At the DFT (PBEsol) level, the band of the bend of OH bonded to two Hf (the 2nd highest in wavenumber of 4 such; one mode per cell) at the reacting site after the step O-H* + SiCl4 → O-SiCl3* + HCl on hydroxylated monoclinic HfO2(-111), with 2.3 terminal OH and 2.3 bridging OH per nm² (1.3 nm² cell) (remark: such values missed their lab check in r2SCAN+rVV10; the product may have lower forms) shows a harm. freq. of 1020 cm^-1.
At the DFT (PBEsol) level, the band of the symmetric N-H stretch of NH2 bonded to Si (2 modes per cell) at the reacting site before the step N-H* + HfCl4 → N-HfCl3* + HCl on amorphous Si3N4 with 4.3 NH2 and 4.3 NH per nm² (1.2 nm² cell) (remark: such values missed their lab check in r2SCAN+rVV10; one small patch, and a learned potential made the glass) shows a harmonic freq. (intensity-weighted avg.) of 3397 cm^-1.
According to DFT (PBEsol), the band of the Si-O stretch of OH bonded to Si (mixed with the motion of the slab's own bonds; 4 modes per cell) at the reacting site before the step O-H* + SiH3(NiPr2) → O-SiH3* + HNiPr2 on amorphous SiO2 with a surface OH density of 4.1 nm⁻² (cell area 1.5 nm²) (remark: such values missed their lab check in r2SCAN+rVV10; one small patch, and a learned potential made the glass) has a harmonic freq. (intensity-weighted avg.) of 960 cm^-1.
According to r2SCAN+rVV10, the band of the C-H stretch of CH3 bonded to C (the highest in wavenumber of 3 such; 2 modes per cell) at the reacting site after the step Cu(acac)2 → Cu(acac)* + acac* on adsorbate-free Ru(0001) (cell area 1.0 nm²) (remark: such values missed their lab check in r2SCAN+rVV10; the product may have lower forms) has a harmonic freq. (intensity-weighted avg.) of 2990 cm^-1, an anharmonic vibrational frequency in the Morse approximation of 2811 cm^-1 and a harmonic wavenumber after deuteration (H → D) of 2179 cm^-1.